Computed values

Q: What does r2SCAN meta-GGA give for tetragonal YCu9Ga2 (I41/amd, No. 141)?
A: The shear modulus is 31 GPa and the Young's modulus is 87 GPa.